{"compound": "hexagonal Hf₆CuTe₂", "space_group": "P6̄2m", "system": "(101̄0) face, 13.0 Å film", "method": "HSE06", "calculated band-gap energy [eV]": 0.00}
{"compound": "monoclinic Cd₂Ge₂P₃As", "space_group": "C2", "method": "PBEsol+D3(BJ)", "calculated band-gap energy [eV]": 0.49}
{"compound": "rhombohedral Ag₂CuAl₂", "space_group": "R3m", "system": "(112̄0) face, 8.6 Å film", "method": "HISS", "calculated band-gap energy [eV]": 0.00}
{"compound": "orthorhombic TiNb₅Co₃Ni₃", "space_group": "Imm2", "method": "BEEF-vdW", "calculated band-gap energy [eV]": 0.00}
{"compound": "triclinic K₂Sb₂STeSe₂", "space_group": "P1", "method": "HSE06", "calculated band-gap energy [eV]": 1.72}
{"compound": "tetragonal VIr₂Zn", "space_group": "P4/mmm", "system": "(110) face, 7.9 Å film", "method": "HSEsol", "calculated band-gap energy [eV]": 0.00}
{"compound": "hexagonal Y₂PdAs₂", "space_group": "P6₃mc", "system": "(112̄0) face, 4.2 Å film", "method": "HSE06", "calculated band-gap energy [eV]": 1.29}
{"compound": "tetragonal WRu₃CoSi₅", "space_group": "P4mm", "system": "(110) face, 8.2 Å film", "method": "HSE06", "calculated band-gap energy [eV]": 0.00}
{"compound": "tetragonal Zr₄Zn₃Al", "space_group": "P4/mmm", "system": "(110) face, 10.8 Å film", "method": "HSE06", "calculated band-gap energy [eV]": 0.00}
{"compound": "La2Sc3", "space_group": "R-3m", "system": "(11-20) surface, 3.4 Å film", "method": "HSEsol", "calculated band-gap energy [eV]": 0.00}
{"compound": "K2AlF6", "system": "(10-10) film, about 10 Å thick (on the ordered crystal's own axes)", "method": "HSE12", "calculated band-gap energy [eV]": 0.00}
{"compound": "orthorhombic CdSnPAs", "space_group": "I2₁2₁2₁", "method": "SCAN", "calculated band-gap energy [eV]": 0.20}